We ran DFT-HSE06 on HfSn2S6 [P-31m] and found that its computed direct band gap is 1.75 eV.

When La$_{4}$Ru$_{3}$Al$_{5}$ [Amm2] is calculated with DFT-r2SCAN, the atomic volume is 20.4 Å³ per atom.

When CdAu$_{2}$I$_{4}$ [I4$_{1}$/a] is calculated with DFT-HSE06, the computed band gap E$_{g}$ is 2.75 eV.

When MgAl2SiO6 [R3] is calculated with DFT-HSE06, the computed direct band gap is 7.80 eV.

We ran HSE (33% exact exchange) defect energies in mass action on sodium-doped SnO with a dopant concentration of 10^19.6 cm⁻³, grown at 700 °C and anion share 1 and found that its common logarithm of the number of holes per cubic centimeter is 19.47, its log10 of the number of compensating elementary charges per cm³ is 15.78 and its supersaturation Δμ is -0.0383 eV.

We ran r²SCAN+rVV10 on Tl$_{2}$SnCl$_{6}$ [Fm-3m] and found that its electron effective mass for density of states calculations is 0.44 m₀, its smallest principal value of the conduction-band effective mass tensor is 0.45 m₀, its m*$_{e}$ along the heaviest axis is 0.45 m₀, its CB to CB+1 separation ΔE at the CBM k-point is 4.34 eV, its m*$_{DOS}$,h is 5.67 m₀ and its lowest hole effective mass in any crystal direction is 1.53 m₀.

We ran DFT-r2SCAN on NpGe$_{3}$ [P4/mmm] and found that its net magnetization is 0.00 μ_B/atom.

When YNbSi [P4/nmm] is calculated with the learned potential PET-MAD, at its own relaxed structure and not DFT's, the V$_{0}$ (MLIP-relaxed structure) is 20.72 Å³ per atom, the MLIP formation energy (MLIP-relaxed structures) is -0.698 eV/atom and the MLIP energy above competing phases (MLIP-relaxed structures) is -6 meV/atom.

We ran DFT-r2SCAN on antiperovskite Y$_{3}$SnC and found that its atomic volume is 23.4 Å³ per atom.

We ran DFT-HSE06 on cubic ZnS and found that its computed direct band gap is 3.43 eV. Measurements on it find a band gap of 3.67 eV (cubic, 298 K).

When LuY2Pt [Pnma] is calculated with DFT-r2SCAN, the enthalpy of formation is -0.75 eV/atom.

We ran r²SCAN+rVV10 on CrB-type CaSi and found that its computed band gap E$_{g}$ is 0.00 eV.

We ran VASP (PBEsol with hybrid band edges) on niobium-doped MoS$_{2}$ with a dopant concentration of 10^19 cm⁻³, grown at 700 °C and anion share 0 (remark: an upper limit) and found that its log10 of the number of compensating elementary charges per cm³ is 12.

When MoIrPd [P2/m] is calculated with DFT-r2SCAN, the ρ$_{calc}$ is 14.75 g/cc, the E$_{compound}$ − E$_{competing}$ phases is 47 meV/atom, the atomisation energy per atom is 5.82 eV/atom and the total DOS at the Fermi energy is 0.83 per eV per atom.

We ran VASP (PBEsol) on Mg-doped GaP (1.2×10¹⁵ cm⁻³) under +0.52% strain (remark: the next with an even envelope) and found that its energy difference between the ground state and the next level is 27.2 meV.

We ran DFT-r2SCAN on V2ZnGaN [P3m1] (no spin) and found that its enthalpy of formation is -0.61 eV/atom.